Computed values

| Crystal | Space group | System | Method | Remark | Result |
|---|---|---|---|---|---|
| clean Si0.75Ge0.25(001)-2×1 | - | band of the bend of SiH bonded to two Cl and Si (the lower in wavenumber of 2 such; one mode per cell) at the reacting site after the step SiH2Cl2(g) → SiHCl2* + H* (at the two atoms of one dimer (bare Si and bare Si)), cell area 2.4 nm² | rev-vdW-DF2 | not checked against measurements; the product may have lower forms | infrared intensity (per cell, field normal to the surface) 65 km/mol |
| perovskite GdScO3 | - | - | LDA | - | static dielectric constant (at 0 K) 24.0 |
| pristine a-HfO2 after substitution of S for 10.0 O/nm² | - | reaction O(surface) + 1/2 S2(g) → S(surface) + 1/2 O2(g), 1.20 nm² surface cell | HSE06//r2SCAN+rVV10 | not checked against measurements; a rebuilt layer, which a real surface needn't reach; one patch of a glass that a learned potential made; the slab may be too thin | mean reaction energy (from zero up to this coverage) 2.14 eV |
| polar orthorhombic (Pca21) ZrO2 with In on 6.25% of the cation sites and compensating vacancies on 1.56% of the O sites | - | stress-free, one quasi-random Zr30In2O63 cell | r2SCAN+rVV10 | not checked against measurements | Hill bulk modulus 210 GPa; Hill shear modulus 101 GPa |
| amorphous Si3N4 with 4.3 NH2 and 4.3 NH per 100 Å² of surface | - | (tert-butylimido)tris(dimethylamido)tantalum adsorbed, 1.16 nm² supercell | rev-vdW-DF2//r2SCAN+rVV10 | not checked against measurements; crowded by its periodic images; one patch of a glass that a learned potential made; the slab has a lower form | molecular adsorption energy (negative if bound) -0.98 eV |
| dissociation of adsorbed SiCl2(CH3)2 into adsorbed SiCl(CH3)2 and Cl on W(110) | - | - | r2SCAN+rVV10//rev-vdW-DF2 | the same calculation in rev-vdW-DF2 missed its lab check | activation barrier from the adsorbed reactant 0.43 eV; energy of the transition state relative to the gas-phase reactant -0.41 eV |
| C at the (10-13)[1-210] symmetric tilt grain boundary in hcp Ru | - | interstitial, 1.5 solute atoms per nm² | r2SCAN | - | shortest C-Ru distance 2.09 Å; Bader charge of the C solute -0.87 e; expansion normal to the boundary, relative to the clean one 0.05 Å |
| gas-phase reaction Al(hmds)3 → Al(hmds)2 + hmds | - | hmds: bis(trimethylsilyl)amido | a collision-limit estimate on ωB97M(2)//PBE0-D3(BJ) | not checked against measurements | log10 of an upper bound on the high-pressure rate constant in s⁻¹ (200 °C) -27.7; log10 of an upper bound on the high-pressure rate constant in s⁻¹ (300 °C) -18.7; log10 of an upper bound on the high-pressure rate constant in s⁻¹ (400 °C) -12.3 |
| (Mg, Si)-codoped w-AlN with Mg on 8.33% and Si on 8.33% of cation sites | - | (0001) film, εxx = εyy = 0%, single SQS cell (Al40Mg4Si4N48), single ferroelectric domain | r2SCAN+rVV10 | not checked against measurements | piezoelectric constant e33 1.49 C/m²; piezoelectric constant e31 -0.59 C/m²; piezoelectric constant e15 -0.32 C/m²; piezoelectric constant e31,f of a clamped film -1.03 C/m² |
| tetragonal Mg2Rh5GeB2 | P4/mbm, #127 | r2SCAN-relaxed structure | r2SCAN+SOC + Boltzmann transport with a constant mean free path | not checked against measurements | transverse orbital magnetoresistance Δρ/ρ (averaged over three axes, with field times mean free path at 100 T nm) 6.3 %; transverse orbital magnetoresistance Δρ/ρ (averaged over three axes, with field times mean free path at 1000 T nm) 130 %; longitudinal orbital magnetoresistance Δρ/ρ (averaged over three axes, with field times mean free path at 100 T nm) 2.0 %; longitudinal orbital magnetoresistance Δρ/ρ (averaged over three axes, with field times mean free path at 1000 T nm) 29 % |
| Al adatom on Al-terminated Cmmm Al2Ti(001) | - | unreconstructed, most stable termination, a < b | RPBE | the same calculation in r2SCAN missed its lab check on pure metals' adatoms; this ideal face wouldn't be stable in equilibrium | migration barrier (along [100]) 0.51 eV; migration barrier counted from the lowest metastable state on its path (along [100]) 0.07 eV; migration barrier (across [100]) 0.93 eV |
| a-InGaZnO (In:Ga:Zn = 5:1:3) | - | O atom (neighbours Zn at 1.92 Å (which has 4 O), In at 2.04 Å (6 O), In at 2.06 Å (6 O)), defect-free, melt-quenched sample 4, broadened by 1 eV, energy scale aligned to the experimental peak of ZnO | r2SCAN with a full core hole | not checked against measurements; a learned potential made the glass | peak cross-section of the O K-edge absorption (1st of 2 peaks) 0.84 Mb; peak cross-section of the O K-edge absorption (2nd of 2 peaks) 0.76 Mb |